DFT results

Crystal & Symmetry & System & Functional & Remark & Result \\
\hline
BeAl2SiO6 & Pna21 & - & HSE06 & - & computed direct band gap 8.01 eV \\
BaHgTe2 & Pa-3 & - & r²SCAN+rVV10 & - & G 8 GPa; Young's modulus 22 GPa \\
Ta2Se5 & P21/m & - & r²SCAN+rVV10 & - & ρ 8.13 g/cm^3; decomposition energy ΔEd (compound minus competing phases) 42 meV per atom; cohesive energy of the solid 5.11 eV/atom; density of states at the Fermi level 0.24 per eV per atom \\
Ca3CrO5 & P4/nmm & - & r²SCAN+U & - & G 43 GPa; Young's modulus 113 GPa \\
AlV2O4 & Pmma & - & r²SCAN+U & the magnetic order is undecided & largest atomic magnetic moment 1.90 Bohr magnetons; μ_0M_s 0.00 T; absolute value of the spin polarization at EF 0.00 %; E(lowest non-FM order) − E(FM) -68 meV per magnetic atom \\
Sr3Al3Ge2SbO14 & P321 & - & derived from HSE06, and from the study of self-trapping (r²SCAN, with the carrier's self-interaction removed) & - & computed energy gap minus the level depth of the self-trapped hole polaron 3.29 eV \\
CuPt-type GaSb0.5As0.5 & - & - & r²SCAN+rVV10 & - & compression modulus 63 GPa \\
CsTh2I5 & P1 & - & HSE06 & - & computed band gap Eg 0.00 eV \\
lanthanum dibromide & P-3m1 & - & r²SCAN+D4 & - & ρ 4.92 g/cm^3; decomposition energy ΔEd (compound minus competing phases) 105 meV per atom; density of states at the Fermi level 0.71 per eV per atom \\
LiMnPd2 & Fm-3m & H interstitial & r2SCAN & - & binding energy of a single interstitial H atom -0.13 eV; ΔV_rel(H_i) 3.4 Å³; Δμ_tot of the cell upon incorporation of a single H atom 0.23 Bohr magnetons; decrease in total magnetic moment on adding one H atom -0.23 Bohr magnetons \\
TiTa3S2 & P4/nmm & (001) surface & vdW-DF3-opt2 & - & surface energy γ 0.31 J/m² \\
tristrontium silicate & P63mc & - & r2SCAN & - & formation enthalpy -3.18 eV/atom \\